We ran DFT (PBEsol) on Ba₂VO₃ in C2/m and found that its atomic volume is 15.5 Å3/atom. When WV3C2N2 in P-6m2 (on the lattice of CrV3C2N2) is calculated with r2SCAN meta-GGA, the N(E) within ~0.2 eV of E_F is 0.766 states/eV per atom. We ran r2SCAN meta-GGA on V₆PtAl in Pm3̄ and found that its atomic volume is 13.7 Å3/atom. When MgZrIrCo in P4₂/mmc is calculated with r2SCAN meta-GGA (remark: doubtful), the relative energy vs. F4̄3m ordering is 37.72 meV/atom. We ran r2SCAN meta-GGA on Co3Pd2 in P4/mmm (on the lattice of Co3Ni2) and found that its mean nearest-neighbour distance is 2.415 Å and its average nearest-neighbor distance at the 12-coordinate Pd site is 2.498 Å. When Y₂AsP in P4/mmm is calculated with MS-B86bl, the atomic volume is 24.0 Å3/atom. When cubic LaAlO3 in Pm-3m (-2% biaxial strain in the (001) plane) is calculated with PBEsol+D3(BJ), the strain energy is 12.43 meV/atom and the mean in-plane stress (negative in compression) is -9.703 GPa. We ran HSE06 hybrid DFT on Sr₂NiO₂Cl₂ in I4/mmm (spins ferromagnetic) (remark: doubtful: the run may have ended in a false, metastable or unconverged electronic or spin state) and found that its largest on-site spin moment is 0.009 μ_B. When Pt₄Zn₃Al in I4/mmm is calculated with r2SCAN+SOC, the formation enthalpy is -0.72 eV atom⁻¹. We ran r2SCAN meta-GGA on V2CrFe in Fm-3m and found that its Poisson's ratio (Voigt–Reuss–Hill average) is 0.292, its longitudinal sound speed in the polycrystalline material is 7.445 km s⁻¹, its polycrystalline transverse sound velocity is 4.033 km s⁻¹ and its Θ_D (elastic) is 589.2 K. When PbSnMgTe₃ in Imm2 (+3% biaxial strain in the (100) plane) is calculated with vdW-DF2, the strain energy is 10.20 meV/atom and the mean in-plane stress (negative in compression) is 1.401 GPa. When Co₂HfSi₂ in I4/mmm is calculated with DFT (PBEsol), the atomic volume is 13.0 Å3/atom. When HgAsP in R3m is calculated with DFT-LDA, the lowest zone-center optical phonon frequency (negative if imaginary) is 25.41 cm⁻¹. When C₆GeSi₅ in P3m1 is calculated with DFT (PBEsol), the N(E) within ~0.4 eV of E_F is 0.129 states/eV per atom. When W₃MoO₁₂ in Pmm2 is calculated with LAK (remark: doubtful: it includes the strain energy of another functional's geometry), the formation enthalpy is -2.34 eV atom⁻¹. We ran HSE06+D3 on C6H6Se4 in P21 and found that its calculated E_g (direct) is 1.740 eV. When Ge₇Sn in P4̄3m is calculated with r2SCAN meta-GGA, the N(E) within ~0.2 eV of E_F is 0.016 states/eV per atom, the arithmetic mean of the Voigt and Reuss shear moduli is 46.81 GPa, the polycrystalline Young's modulus (Hill) is 113.4 GPa, the elastic stiffness c11 is 111.7 GPa, the elastic stiffness c12 is 42.20 GPa and the elastic stiffness c44 is 57.16 GPa. When UCo₂Si₂ in Fmmm (+2% biaxial strain in the (001) plane) is calculated with r2SCAN meta-GGA, the N(E) within ~0.4 eV of E_F is 0.670 states/eV per atom, the electron spin polarization in an energy window around E_F is 11.48 % and the largest on-site spin moment is 2.171 μ_B. We ran DFT (PBEsol) on NaCaLaBr₆ in P3 and found that its atomic volume is 27.2 Å3/atom. We ran AM05 on LiLuO2 in I41/amd and found that its conduction-band effective mass is 0.42 m0. We ran GLLB-SC on Cd₄ZnSe₅ in I4̄ (-3.6% biaxial strain in the (001) plane, other dimensions held) and found that its calculated energy gap is 1.65 eV. We ran LAK on 3R-CuAlO₂ (-1% uniaxial strain along [0001]) and found that its strain energy is 1.909 meV/atom and its uniaxial stress (tension positive) is -5.498 GPa. We ran r2SCAN+rVV10 on TiMoReS₆ in Cm and found that its formation enthalpy is -1.07 eV atom⁻¹. We ran DFT (PBEsol) on PdAuAg₂Sn₆ in P2 and found that its formation enthalpy is -0.10 eV atom⁻¹.